DFT results

According to HSEsol, a Sc-on-Al substitution paired with an Y-on-Al substitution in wurtzite AlN (lowest-energy structure taken separately for each charge) (remark: not checked against measurements) has a relaxation volume (charge -1, Fermi level at the valence band top) of 21.3 Å³, a relaxation volume (charge -1, Fermi level at the conduction band bottom) of 14.5 Å³, a slope of the formation energy with tensile biaxial strain in the (001) plane (charge -1, Fermi level at the valence band top) of -571 meV/%, a slope of the formation energy with tensile strain under uniaxial stress along [100] (charge -1, Fermi level at the valence band top, minimum over orientations) of -219 meV/% and a slope of the formation energy with tensile strain under uniaxial stress along [100] (charge -1, Fermi level at the valence band top, maximum over orientations) of -186 meV/%.